First-principles data

formula  case  method  remark  result
amorphous In-Zn-O with In:Zn = 1:3  Zn atom (bonded to 4 O; 3.84 Å from the defect) at an O vacancy with one H 3.7 Å away (charge -1; as H on metal; the missing O was bonded to 4 Zn; the metals nearest to the vacant site are Zn at 1.3 Å, Zn at 1.7 Å, Zn at 1.7 Å, Zn at 2.8 Å and In at 3.3 Å)  LAK on r²SCAN geometries  such values missed their lab check; a learned potential made the glass; it may ionize in a larger cell; metals trap two of the electrons, and in HSE06 such forms are almost never as stable as charge +1; includes a lasting rearrangement of the glass  C_Q (e²qQ/h) of ⁶⁷Zn -24.0 MHz
amorphous Ga-Zn oxide (Ga:Zn = 1:5)  Zn atom (bonded to 4 O; to 5 O without the defect; 3.90 Å from the defect) at interstitial H (charge -1; as a hydroxyl; nearest metals Zn at 2.3 Å, Zn at 2.4 Å, Zn at 2.5 Å, Ga at 2.5 Å and Zn at 2.7 Å)  HSE06 on r²SCAN geometries  such values missed their lab check; a learned potential made the glass; metals trap two of the electrons, and in HSE06 such forms are almost never as stable as charge +1; includes a lasting rearrangement of the glass  C_Q (e²qQ/h) of ⁶⁷Zn -18.4 MHz
amorphous Ga-Zn-O with Ga:Zn = 1:1  Zn atom (bonded to 6 O; 3.82 Å from the defect) at an O vacancy holding one H (charge +1; as H on metal; the missing O was bonded to 2 Ga and 2 Zn; nearest metals Ga at 1.8 Å, Ga at 2.1 Å, Zn at 2.4 Å, Zn at 2.4 Å and Zn at 3.5 Å)  HSE06 on r²SCAN geometries  such values missed their lab check; a learned potential made the glass  C_Q (e²qQ/h) of ⁶⁷Zn 15.2 MHz
amorphous In-Ga-Zn-O (In:Ga:Zn = 1:3:2)  Zn atom (bonded to 4 O; 3.38 Å from the defect) at interstitial H (charge +1; as a hydroxyl; nearest metals Ga at 2.3 Å, Ga at 2.4 Å, Zn at 2.5 Å, Zn at 2.9 Å and Ga at 3.1 Å)  LAK on r²SCAN geometries  such values missed their lab check; a learned potential made the glass; includes a lasting rearrangement of the glass  C_Q (e²qQ/h) of ⁶⁷Zn -18.4 MHz
amorphous In-Ga-Zn-O (In:Ga:Zn = 2:3:1)  Zn atom (bonded to 5 O at 1.93 to 2.20 Å), defect-free, quenched sample 5  r2SCAN  such values missed their lab check; a learned potential made the glass  C_Q (e²qQ/h) of ⁶⁷Zn -21.5 MHz; electric-field-gradient (EFG) asymmetry η 0.51
amorphous In-Ga-Zn oxide (In:Ga:Zn = 5:1:6)  Zn atom (bonded to 4 O; 3.09 Å from the defect) at an O vacancy with one H 2.7 Å away (charge -1; as H on metal; the missing O was bonded to 1 In and 3 Zn; the metals nearest to the vacant site are Zn at 1.6 Å, Zn at 1.8 Å, In at 2.0 Å, Zn at 2.2 Å and Zn at 3.1 Å)  LAK on r²SCAN geometries  such values missed their lab check; a learned potential made the glass; it may ionize in a larger cell; metals trap two of the electrons, and in HSE06 such forms are almost never as stable as charge +1  C_Q (e²qQ/h) of ⁶⁷Zn -17.0 MHz
amorphous In-Ga-Zn-O (In:Ga:Zn = 1:4:1)  Zn atom (bonded to 4 O at 1.93 to 2.15 Å), defect-free, quenched sample 3  r2SCAN  such values missed their lab check; a learned potential made the glass  C_Q (e²qQ/h) of ⁶⁷Zn 29.9 MHz; electric-field-gradient (EFG) asymmetry η 0.50
amorphous In-Ga-Zn-O (In:Ga:Zn = 2:1:3)  Zn atom (bonded to 4 O; 3.49 Å from the defect) at interstitial H (charge -1; as H on metal; nearest metals In at 1.8 Å, Ga at 1.9 Å, Zn at 2.5 Å, Zn at 3.2 Å and In at 3.3 Å)  r2SCAN  such values missed their lab check; a learned potential made the glass; usually not the lowest form at this charge; includes a lasting rearrangement of the glass  C_Q (e²qQ/h) of ⁶⁷Zn -19.0 MHz; electric-field-gradient (EFG) asymmetry η 0.38
amorphous In-Ga-Zn-O (In:Ga:Zn = 2:1:2)  Zn atom (bonded to 4 O at 1.91 to 2.02 Å), defect-free, quenched sample 7  HSE06 on r²SCAN geometries  such values missed their lab check; a learned potential made the glass  C_Q (e²qQ/h) of ⁶⁷Zn -23.5 MHz
amorphous Ga-Zn-O with Ga:Zn = 1:2  Zn atom (bonded to 4 O; to 5 O without the defect; 3.79 Å from the defect) at interstitial H (charge -1; as a hydroxyl; nearest metals Zn at 2.4 Å, Zn at 2.4 Å, Ga at 2.5 Å, Zn at 2.9 Å and Zn at 3.1 Å)  LAK on r²SCAN geometries  such values missed their lab check; a learned potential made the glass; metals trap two of the electrons, and in HSE06 such forms are almost never as stable as charge +1; includes a lasting rearrangement of the glass  C_Q (e²qQ/h) of ⁶⁷Zn -16.1 MHz
amorphous In-Zn-O with In:Zn = 1:5  Zn atom (bonded to 3 O; to 4 O without the defect; 1.87 Å from the defect) at an O vacancy holding one H (charge -1; as H on metal; the missing O was bonded to 1 In and 3 Zn; nearest metals Zn at 1.6 Å, Zn at 1.9 Å, In at 2.1 Å, Zn at 2.5 Å and Zn at 3.1 Å)  r2SCAN  such values missed their lab check; a learned potential made the glass; it may ionize in a larger cell; metals trap two of the electrons, and in HSE06 such forms are almost never as stable as charge +1; the sign means little, as η is near 1  C_Q (e²qQ/h) of ⁶⁷Zn -25.5 MHz; electric-field-gradient (EFG) asymmetry η 0.94
amorphous In-Zn oxide (In:Zn = 2:1)  Zn atom (bonded to 4 O at 1.89 to 2.12 Å), defect-free, quenched sample 6  HSE06 on r²SCAN geometries  such values missed their lab check; a learned potential made the glass  C_Q (e²qQ/h) of ⁶⁷Zn -31.6 MHz
amorphous In-Ga-Zn-O (In:Ga:Zn = 1:1:4)  Zn atom (bonded to 3 O and 1 H; to 4 O without the defect; 1.80 Å from the defect) at an O vacancy holding two H (charge +2; as one H on metal and a hydroxyl; the missing O was bonded to 1 In, 1 Ga and 2 Zn; nearest metals Ga at 1.9 Å, Zn at 2.0 Å, In at 2.6 Å, Ga at 3.3 Å and Zn at 3.5 Å)  LAK on r²SCAN geometries  such values missed their lab check; a learned potential made the glass; the structure isn't a minimum in HSE06  C_Q (e²qQ/h) of ⁶⁷Zn -21.5 MHz
amorphous In-Ga-Zn oxide (In:Ga:Zn = 1:3:6)  Zn atom (bonded to 4 O; 2.97 Å from the defect) at interstitial H (charge +1; as a hydroxyl; nearest metals Zn at 2.4 Å, Zn at 2.4 Å, Zn at 2.5 Å, Ga at 2.6 Å and Zn at 2.6 Å)  HSE06 on r²SCAN geometries  such values missed their lab check; a learned potential made the glass  C_Q (e²qQ/h) of ⁶⁷Zn -14.9 MHz
amorphous In-Ga-Zn oxide (In:Ga:Zn = 4:1:1)  Zn atom (bonded to 4 O at 1.94 to 2.11 Å), defect-free, quenched sample 6  r2SCAN  such values missed their lab check; a learned potential made the glass; the sign means little, as η is near 1  C_Q (e²qQ/h) of ⁶⁷Zn -17.7 MHz; electric-field-gradient (EFG) asymmetry η 0.94
amorphous In-Zn-O with In:Zn = 1:2  Zn atom (neighbours O at 1.98, 1.99, 2.17 and 2.20 Å; H at 1.67 Å; nearest metal Zn at 2.92 Å; 1.67 Å from the defect) at interstitial H (charge -1; as H on metal; nearest metals Zn at 1.7 Å, Zn at 2.0 Å, In at 2.0 Å, In at 2.8 Å and Zn at 3.3 Å)  LAK on r²SCAN geometries  such values missed their lab check; a learned potential made the glass; it may ionize in a larger cell; usually not the lowest form at this charge  C_Q (e²qQ/h) of ⁶⁷Zn -20.4 MHz; electric-field-gradient (EFG) asymmetry η 0.73